Calculated properties

[PBEsol+U] (1 0 0) tetragonal DyAu₂Al₂ surface (space group P4/nmm), 4.3 Å thin film (remark: doubtful: it includes the strain energy of another functional's geometry): surface energy σ = 1.06 J m⁻²
[GGA-PBEsol] monoclinic Ga₅AlN₃P₃ (space group Cm), neutral gallium vacancy (V_Ga) (next to 1 N), supercell of 36 atoms: density of states within about 0.4 eV of the Fermi energy = 0.162 states/eV per atom